Calculated properties

Within the filling of voids (a learned potential's choice of filling), Ca2FeNbO6 (R3) (element: Li) is found to have a moles of Li atoms taken up per mole of host formula units of 1.
Within the filling of voids (a learned potential's choice of filling), CuInF6 (P312) is found to have a moles of Li atoms taken up per mole of host formula units of 1.
Within the filling of voids (a learned potential's choice of filling), Mo2O3(PO4)2 (P-1) (element: Li) is found to have a moles of Li atoms taken up per mole of host formula units of 1.
Within the filling of voids (a learned potential's choice of filling), SrMnTeO6 (P312) (element: Li) is found to have a moles of Li atoms taken up per mole of host formula units of 1.
BaNiTeO6 (P312) (element: Li) was studied in the filling of voids (a learned potential's choice of filling), where its moles of Li atoms taken up per mole of host formula units equals 1.
Within the filling of voids (a learned potential's choice of filling), Cr3O8 (P-1) (element: Li) is found to have a moles of Li atoms taken up per mole of host formula units of 1.
Within the filling of voids (the only filling that fitted), NbO (Pm-3m) (element: Li) is found to have a moles of Li atoms taken up per mole of host formula units of 0.33.
YCu5O8Cl (Immm) (element: Li) was studied in the filling of voids (a learned potential's choice of filling), where its moles of Li atoms taken up per mole of host formula units equals 1.